DFT results

Rb2Sn2S3 (space group I213) | strained cells' levels (r²SCAN, without spin-orbit coupling) | holes' deformation potential 1.5 eV
KCu₂Se₂ (space group I4/mmm) | r2SCAN meta-GGA | density 5.02 g/cm³ | energy above competing phases -23 meV/atom | cohesive energy 3.39 eV/atom | states at Fermi level 0.52 per eV per atom
Ge2Se3 (space group R-3m) | Boltzmann equation in r²SCAN+D4 (remark: without scattering by electrons; metallic, and in good metals electrons carry most of the heat; the lattice part leaves out scattering by electrons, so may be too high) | mean lattice thermal conductivity at 300 K by the Boltzmann equation in r2SCAN 2.77 W/(m K) | lattice thermal conductivity in its worst direction at 300 K by the Boltzmann equation in r2SCAN 0.68 W/(m K) | ratio of the lattice thermal conductivity in r2SCAN with dispersion forces at 300 K in the best direction to that in the worst 5.6
half-Heusler NbCoSn | AMSET without the carriers' screening of phonons (r²SCAN's bands fitted to HSE06's, with spin-orbit coupling) | mobility of electrons at 600 K by AMSET 30 cm²/(V s) | peak power factor with electrons at 600 K by AMSET 56.9 μW/(cm K²) | Seebeck coefficient with 10¹⁹ electrons per cm³ at 600 K by AMSET -474 μV/K | peak figure of merit with electrons at 600 K for an assumed lattice 1.33 | mobility of electrons at 600 K by AMSET along the second-best axis 30 cm²/(V s) | rate at which polar phonons scatter electrons in the pure crystal at 600 K 52.2 per ps